{"formula": "the aqueous cleavage of the Si-N bond of Si(NH2)(OH)2-N(SiH3)2 (a cluster model of silicon nitride) by HO2⁻ (keeping its O-O bond)", "case": "3 further explicit waters, etchant at 1 mol/L, associative path", "xc": "PBE0-D3(BJ)/SMD//B3LYP-D4", "remark": "this method missed its lab check", "free energy of adduct intermediate IM3 with respect to the isolated reactants at 25 °C [kJ/mol]": 7.7, "G(INT4, adduct) − G(separated reactants) at 25 °C [kJ/mol]": 47.2, "free energy of TS5 (Si-N bond breaking) at 25 °C with respect to the separated reactants [kJ/mol]": 49.5, "ΔG_PC relative to isolated reactants (T = 25 °C) [kJ/mol]": -24.9}
{"formula": "reaction MoO2(acac)2* → MoO2(CH3C(O)CHC(CH2)O)(acac)* + H* on Mo(321) precovered with 5.4 CO per nm²", "case": "1.67 nm² cell, acac: acetylacetonate", "xc": "optB88-vdW//rev-vdW-DF2", "remark": "the same calculation in rev-vdW-DF2 missed its lab check on clean surfaces' barriers; the surface itself rearranges; the layer rearranges into a higher form than its reference, and a lower one may exist", "barrier height from the adsorbed reactant to the transition state [eV]": 0.98, "transition-state level on the energy profile, with the gas-phase reactant as zero [eV]": -4.07}
{"formula": "regular O atom (as a self-trapping site) near the interface of amorphous HfO2 on amorphous InGaZn4O7", "case": "layer: amorphous HfO2, distance from interface 2: 3.6 Å, bonded atoms: 3 Hf", "xc": "hybrid DFT (HSE06)", "remark": "one site in one model; not converged with the cell's size; this method missed its lab check", "effective correlation energy U_eff at charge state +1 [eV]": 0.06}
{"formula": "reaction of TaHCl4 with H2 to form TaH2Cl3 and HCl in the gas phase", "xc": "ωB97X-D3(BJ)", "S(products) − S(reactants) at 298 K and 1 bar [J/(mol K)]": 27.1, "ZPE correction to ΔH_rxn [kJ/mol]": 7.3}
{"formula": "Si(111), with one OH on each top Si atom", "case": "ordered monolayer of the aminosilane C8H21NSi (O-H* + R-SiMe2(NMe2) → O-SiMe2R* + HNMe2, R = butyl), 2.23 molecules/nm², 2 per cell", "xc": "optB88-vdW on rev-vdW-DF2 geometries", "remark": "not checked against measurements", "per-molecule reaction energy ΔE_r (from the uncoated surface and gaseous reactant, ΔE_r < 0 favorable) [eV]": -1.27}
{"formula": "reaction of Rh(CH3O)2F4 with CH3OH to form Rh(CH3O)3F3 and HF in the gas phase", "xc": "ωB97M-V//ωB97X-D3(BJ)", "remark": "this method missed its lab check on activation energies", "ΔH_act at 298 K (quartet PES, separated reactants as zero) [kJ/mol]": 30.5}
{"formula": "a single In adatom on hydroxylated monoclinic HfO2(-111), with 2.3 terminal OH and 2.3 bridging OH per nm²", "case": "unreacted with the surface", "xc": "r2SCAN+rVV10", "remark": "this method missed its lab check", "atomic binding energy to the surface, referenced to the atom in vacuum (positive if bound) [eV]": 1.61}
{"formula": "Hf2Si2O5N2 in the amorphous state", "case": "reaction Hf-N + HCl → Hf-Cl + H-N of one molecule with one Hf-N bond, at one 2.55 Å bond picked as typical, with the attacked Hf bonded to 3 N and 3 O, and the leaving N to 2 Si and 2 Hf at angles of 94°, 97° and 132° to the bond, in the product", "xc": "r2SCAN+rVV10", "remark": "a learned potential made the glass; other bonds change too; the molecule falls apart with no barrier; the attacked bond doesn't fully break", "net Bader charge of the hafnium atom under attack [e]": 2.52, "Bader charge of the leaving nitrogen [e]": -1.90, "net atomic charge of the molecule's Cl from Bader analysis [e]": -0.70, "partial charge (Bader) on the transferred H [e]": 0.39}
{"formula": "a-SiOC (9 at.% C, H-free, Si42C10O64 supercell)", "case": "reaction Si-O + HBr → Si-Br + H-O of one molecule with one Si-O bond, at one Si–O–Si linkage of 125°, 1.68 Å breaking bond selected for a low-energy saddle point, target Si bonded to 3 O and 1 C, leaving O to 2 Si", "xc": "transition-state theory on r2SCAN+rVV10", "remark": "not checked against measurements; the glass is a bond-switching model; no tunnelling or back reaction", "log10 of the frequency factor in s⁻¹ at 25 °C, zero-point term included": 11.4, "log10 of the rate constant in s⁻¹ from the pre-reaction complex at 400 °C": 6.8, "log10 of the reaction rate per bond in s⁻¹ at 400 °C, in equilibrium with the gas at 1 bar": 3.8, "log10 of the frequency factor in s⁻¹ at 400 °C, zero-point term included": 11.4, "log10 of the rate constant in s⁻¹ from the pre-reaction complex at 900 °C": 8.7, "log10 of the reaction rate per bond in s⁻¹ at 900 °C, in equilibrium with the gas at 1 bar": 4.4}
{"formula": "rutile (TiO2)", "case": "Ni atom occupying a Ti lattice site", "xc": "r2SCAN with HSE06 band edges", "remark": "a charge may not be stable; a further charge may be stable; this method missed its lab check", "highest thermodynamically stable charge state [e]": 2}
{"formula": "cation–anion co-doped tetragonal Hf0.5Zr0.5O2 (P42/nmc) with Sc on 6.25% of cation sites and Cl on 3.12% of anion sites", "case": "unstressed, disorder represented by a single Hf15Zr15Sc2O62Cl2 quasirandom cell", "xc": "r2SCAN+rVV10", "remark": "not checked against measurements; the tetragonal cell is distorted, and is tetragonal only on average", "B_VRH [GPa]": 187, "Hill shear modulus, G_H [GPa]": 72}
{"formula": "alpha-Al2O3", "case": "Os atom occupying an Al lattice site, ground-state structure at each charge state q", "xc": "hybrid DFT (HSE06)", "remark": "the supercell may bias an open shell's anisotropy; not checked against measurements", "ΔE^f (q = 0, hydrostatic, ΔV/V_0 = -1.5%) [meV]": 185, "ΔE^f (q = 0, hydrostatic, ΔV/V_0 = +1.5%) [meV]": -177, "change in defect formation energy at -2% biaxial strain in the (001) plane for charge state 0 [meV]": 366, "change in defect formation energy at +2% biaxial strain in the (001) plane for charge state 0 [meV]": -379, "strain-induced shift in formation energy for the lowest-energy defect orientation, uniaxial stress along [100], -1% strain, q = 0 [meV]": 64, "strain-induced shift in formation energy for the lowest-energy defect orientation, uniaxial stress along [100], +1% strain, q = 0 [meV]": -67}
{"formula": "reaction of Sn(CH3)4 with CH3OH to form Sn(CH3O)(CH3)3 and CH4 in the gas phase", "xc": "ωB97X-D3(BJ)", "Sn–C bond distance (reacting bond, first reactant) [Å]": 2.14, "Mayer bond order of the first reactant's reacting tin–carbon bond": 1.02, "net charge on the Sn atom in reactant 1 by Hirshfeld partitioning [e]": 0.52, "length of the hydrogen–oxygen bond that reacts in the second reactant [Å]": 0.96, "Mayer bond order of the reacting H-O bond in the second reactant": 0.98}
{"formula": "h-BN", "case": "Mg atom occupying a B lattice site, total magnetic moment 2 μB for q = +1 and 1 μB for q = 0", "xc": "DFT (r2SCAN)", "remark": "it has rearranged away from the named sites; the carrier changes its orbital on the way; such barriers missed their lab check, and real ones can be far lower", "ΔE_b for h⁺ capture (Marcus), initial charge state 0 [eV]": 0.00}
{"formula": "a-In-Zn-O (cation ratio In:Zn = 1:2)", "case": "O atom (neighbours Zn at 1.98 Å (which has 4 O), In at 2.10 Å (5 O), Zn at 2.12 Å (5 O), In at 2.23 Å (5 O)), pristine structure from quench run 4, 1 eV line broadening, absolute energy scale set by the measured peak of ZnO", "xc": "LAK with a full core hole on r2SCAN geometries", "remark": "not checked against measurements; a learned potential made the glass", "O K-edge absorption cross section at the 1st of 4 peaks [Mb]": 1.01, "absolute height of the 2nd of 4 peaks in the oxygen K-edge absorption spectrum [Mb]": 0.82, "maximum cross-section of the 3rd of 4 peaks in the O K-edge absorption spectrum [Mb]": 0.43, "O K-edge XAS peak cross-section (peak 4 of 4) [Mb]": 0.43}
{"formula": "isolated Co atom adsorbed on Ir(111) covered by two pseudomorphic Cu overlayers", "xc": "transition-state theory on PBEsol with r2SCAN+rVV10's prefactor", "remark": "not checked against measurements; the added element's arrangement is assumed", "jump rate per path along the easiest diffusion direction at 25 °C [s⁻¹]": 1.5e+10, "jump rate per path along the easiest diffusion direction at 100 °C [s⁻¹]": 4.6e+10, "jump rate per path along the easiest diffusion direction at 250 °C [s⁻¹]": 1.7e+11}